Simulation summary

HSE06 predicts that oxygen vacancy near the a-Al$_2$O$_3$/a-In$_3$GaZn$_2$O$_8$ interface (a-Al$_2$O$_3$ side, 0.4 Å from interface 1, site with 3 Al nearest neighbors) (remark: one site in one model; one charge is only metastable; not converged with the cell's size; a lower structure may be missing; this method missed its lab check) has an E$_t$ − E$_v$ (+2/+1), a-In$_3$GaZn$_2$O$_8$ of 5.04 eV, a (+2/+1) charge transition level below the CBM of amorphous In$_3$GaZn$_2$O$_8$ of -2.78 eV, an E$_t$ − E$_v$ (+2/+1), a-Al$_2$O$_3$ of 4.89 eV, a (+2/+1) charge transition level below the CBM of amorphous Al$_2$O$_3$ of 0.55 eV, an E$_t$ − E$_v$ (+2/0), a-In$_3$GaZn$_2$O$_8$ of 3.93 eV and a (+2/0) charge transition level below the CBM of amorphous In$_3$GaZn$_2$O$_8$ of -1.67 eV.

HSE06 predicts that interstitial hydrogen near the interface between amorphous HfO$_2$ and the underlying amorphous In$_3$GaZn$_2$O$_8$ (amorphous HfO$_2$ layer, 0.6 Å away from interface 1, bonded to 1 oxygen when the charge is +1, and to 2 hafnium and 1 zinc when it is -1) (remark: one site in one model; a metastable level; this method missed its lab check) has an E$_t$ − E$_v$ (0/-1), a-In$_3$GaZn$_2$O$_8$ of 1.40 eV, a (0/-1) charge transition level below the CBM of amorphous In$_3$GaZn$_2$O$_8$ of 0.87 eV, an E$_t$ − E$_v$ (0/-1), a-HfO$_2$ of 1.82 eV and a (0/-1) charge transition level below the CBM of amorphous HfO$_2$ of 3.74 eV.